r2SCAN run on Mg6YTi in P4/mmm, no. 123, neutral Ti-site vacancy, 32-atom cell finished: density of states within about 0.4 eV of the Fermi level = 0.582 states/eV per atom, spin polarisation near the Fermi level = -1.68 %, net spin moment of the cell = 8.311 μB, largest spin moment on one atom = 1.914 μB
HSE06 run on La2Au3AgAl4 in C222, no. 21, Sn on the Al site (site 2 of 3), 1 in 12 finished: density of states within about 0.4 eV of the Fermi level = 0.418 states/eV per atom
TM run on YbGdCu4 in I-4m2 (remark: 4f moments left out) finished: density of states within about 0.4 eV of the Fermi level = 0.733 states/eV per atom, spin polarisation near the Fermi level = -6.70 %, largest spin moment on one atom = 6.838 μB
HSE06 run on Ca2Ir4InGe3 in P-4m2, no. 115, As on the Ge site (4-fold site), 16.7% As finished: density of states within about 0.4 eV of the Fermi level = 0.342 states/eV per atom